S adatom on clean wz-ZnO(10-10), single-adatom limit / r2SCAN+rVV10 / nearest-neighbor O distance at the lowest-energy site 1.72 Å / vertical distance above the outermost atom of the clean surface, at the minimum-energy site 1.44 Å / q_Bader at the most stable adsorption site 0.01 e / unsigned Hirshfeld spin moment of the adatom in its ground-state adsorption site 0.00 Bohr magnetons